Simulation summary

MN15-L predicts that ordered Hf<sub>0.5</sub>Ti<sub>0.5</sub>SSe [P-3m1] ((0001) biaxial strain, ε = -1%) has a mean density of states in a window of roughly ±0.2 eV centred on E<sub>F</sub> of 0.182 states/eV per atom.

DFT-LDA predicts that monoclinic Y<sub>2</sub>O<sub>3</sub> (P = 20 GPa) (remark: doubtful) has an electron band mass of 1.36 m_0.

DFT (PBEsol) predicts that BaHSeI [P6<sub>3</sub>mc] has a C<sub>13</sub> of 11.26 GPa, a C<sub>33</sub> of 22.92 GPa, a C<sub>44</sub> of 8.18 GPa, a Poisson's ratio (Hill) of 0.382, a polycrystalline longitudinal sound velocity of 2.346 km/s and a polycrystalline transverse sound velocity of 1.027 km/s.

SCAN gives Ba<sub>3</sub>SnO<sub>4</sub> [Amm2] a volume per atom of 20 Å³ per atom.

SevenNet-0 (machine-learned potential) gives PtHgF₆ [R3̄, no. 148] (under uniaxial strain of +1.6% in the [0001] direction) a volume per atom of 15 Å³ per atom.

DFT (PBEsol) predicts that LaZr2Al [Cmcm] has a volume per atom of 25 Å³ per atom.

DFT (PBEsol) predicts that Y3NbO7 [Cmcm] has a lowest zone-center optical phonon frequency (negative if imaginary) of -98.31 cm-1, a ⟨ε<sub>∞</sub>⟩ of 4.994 and an orientationally averaged refractive index in the long-wavelength limit of 2.235.

r2SCAN meta-GGA predicts that Sc<sub>2</sub>S<sub>3</sub> [Fddd] has a hole eff. mass (directional harmonic avg.) of 0.483 m_0.

PBEsol0 predicts that Cd<sub>2</sub>HgS<sub>2</sub>Te [I-4m2] has a computed energy band gap of 1.5 eV.

HSE06 hybrid DFT gives SrPb2SnTe4 [P4/mmm] (remark: doubtful: it includes the strain energy of another functional's geometry) an E<sub>f</sub> of -0.8 eV per atom.

PET-OMAD-S (machine-learned potential) predicts that ordered MgS<sub>0.25</sub>Se<sub>0.75</sub> [Amm2] ((001) biaxial strain, ε = +3.6%) has a volume per atom of 26 Å³ per atom.

HSE06 hybrid DFT gives MgWMn₂B₄ [Pmmm, #47] a computed energy band gap of 0.0 eV.

DFT (PBEsol) predicts that SbPS2Se2 [P1] (remark: without LO-TO splitting) has a highest Γ-point phonon frequency of 532 cm-1.

DFT-LDA predicts that Ti<sub>3</sub>Ru [P4/mmm] has an E<sub>f</sub> of -0.4 eV per atom.

HSE03 gives Ni<sub>5</sub>Co<sub>2</sub>Sn [I4/mmm] (P = 2.5 GPa) a net magnetization of 0.9 μ_B/atom.

r2SCAN meta-GGA predicts that LaMoN<sub>3</sub> [P2<sub>1</sub>/m] ((001) biaxial strain, ε = +1%) has a volume per atom of 17 Å³ per atom.